Simulation summary

P63mc 4H-SiC with 2.78% P occupancy of the C sublattice (1.3×10²¹ cm⁻³) (periodic array of neutral dopants, site beside 4 Si (hexagonal), at the undoped r2SCAN lattice, site symmetry 3m, no spin-orbit coupling) was studied in DFT-r2SCAN (remark: not checked against measurements; another form is close in energy, and other methods may prefer it), where its number of free electrons donated by each dopant atom equals 1.

rhombohedral InGaZnO4 (R3m) with W substituting for 11.1% of the Zn (1.4×10²¹ dopants per cm³) (crystal with Ga and Zn in separate layers, periodic array of neutral dopants, at the undoped r2SCAN lattice, site symmetry m, no spin-orbit coupling) was studied in DFT-r2SCAN (remark: not checked against measurements; one dopant per cell can't show mixed charge states), where its number of free electrons donated by each dopant atom equals 2.

Within DFT-r2SCAN, SiC (polytype 3C, space group F-43m, dopant Bi, Si-site dopant occupancy 6.25%, concentration 3.0×10²¹ cm⁻³) (periodic array of neutral dopants, at the undoped r2SCAN lattice, no spin-orbit coupling) (remark: not checked against measurements) is found to have a number of free electrons donated by each dopant atom of 1.

Within TASK on r2SCAN geometries, GaN (P63mc) with Sn on 2.08% of the Ga sites (9.2×10²⁰ cm⁻³) (periodic array of neutral dopants, at the undoped r2SCAN lattice, no spin-orbit coupling) (remark: not checked against measurements) is found to have a number of free electrons donated by each dopant atom of 1.

Ga-site-doped GaN (P63mc, [Sn]/([Sn]+[Ga]) = 2.78%, N_Sn = 1.2×10²¹ cm⁻³) (periodic array of neutral dopants, at the undoped r2SCAN lattice, no spin-orbit coupling) was studied in HSE06 on r2SCAN geometries (remark: not checked against measurements), where its number of free electrons donated by each dopant atom equals 1 and its theoretical EC − EV of the undoped host equals 3.199 eV.

P63mc 4H-SiC with 2.08% Sb occupancy of the Si sublattice (1.0×10²¹ cm⁻³) (periodic array of neutral dopants, site beside 4 C (hexagonal), at the undoped r2SCAN lattice, site symmetry 3m, no spin-orbit coupling) was studied in TASK on r2SCAN geometries (remark: not checked against measurements; another form is close in energy, and other methods may prefer it), where its number of free electrons donated by each dopant atom equals 1.

Within DFT-r2SCAN, InGaZnO4 (R3m) with Ti on 25% of the Ga sites (3.1×10²¹ cm⁻³) (crystal with Ga and Zn in separate layers, periodic array of neutral dopants, at the undoped r2SCAN lattice, no spin-orbit coupling) (remark: not checked against measurements; one dopant per cell can't show mixed charge states; dopant states pin the Fermi level, so the carrier count is an estimate) is found to have a number of free electrons donated by each dopant atom of 0.52.

Within DFT-r2SCAN, chlorine-doped SnO2 (P42/mnm) with [Cl_O] = 5.7×10²⁰ cm⁻³ (1.04% of that sublattice) (periodic array of neutral dopants, at the undoped r2SCAN lattice, site symmetry mm2, no spin-orbit coupling) (remark: not checked against measurements; another form is close in energy, and other methods may prefer it) is found to have a number of free electrons donated by each dopant atom of 1.

Sb-doped InGaZnO4 (R3m, 6.25% of Zn sites, 7.7×10²⁰ cm⁻³) (crystal with Ga and Zn in separate layers, periodic array of neutral dopants, at the undoped r2SCAN lattice, site symmetry m, no spin-orbit coupling) was studied in TASK on r2SCAN geometries (remark: not checked against measurements; one dopant per cell can't show mixed charge states), where its number of free electrons donated by each dopant atom equals 1.

Within TASK on r2SCAN geometries, arsenic-doped silicon (Fd-3m) with a substitutional dopant concentration of 7.7×10²⁰ cm⁻³ (1.56 at.%) (periodic array of neutral dopants, at the undoped r2SCAN lattice, no spin-orbit coupling) (remark: not checked against measurements) is found to have a number of free electrons donated by each dopant atom of 1.

Bi-substituted SiGe (F-43m, Si-site dopant fraction 6.25%, dopant concentration 1.5×10²¹ cm⁻³) (ordered alloy, periodic array of neutral dopants, at the undoped r2SCAN lattice, no spin-orbit coupling) was studied in LAK on r2SCAN geometries (remark: not checked against measurements), where its number of free electrons donated by each dopant atom equals 1.

InAs (F-43m) with Te replacing 1.56% of the As atoms (2.8×10²⁰ cm⁻³) (periodic array of neutral dopants, at the undoped r2SCAN+rVV10 lattice, no spin-orbit coupling) was studied in TASK on r2SCAN geometries (remark: not checked against measurements), where its number of free electrons donated by each dopant atom equals 1.